* Pb4SeS3 (R-3m): r²SCAN+rVV10 mean Bader atomic volume of lead 24.7 Å3, mean Bader atomic volume of selenium 31.6 Å3, mean Bader atomic volume of sulfur 28.3 Å3
* KNaCo2Cl6 (C2/c): r²SCAN+U+rVV10 mean Bader atomic volume of potassium 21.0 Å3, mean Bader atomic volume of sodium 9.7 Å3, mean Bader atomic volume of cobalt 13.1 Å3, mean Bader atomic volume of chlorine 35.0 Å3